crystal & symmetry & case & method & calculated band gap [eV] \\
\hline
ordered In$_{0.5}$Al$_{0.25}$Ga$_{0.25}$Se & P1 & +1.6% equibiaxial strain in (001), other strain components zero & sX-LDA & 0.71 \\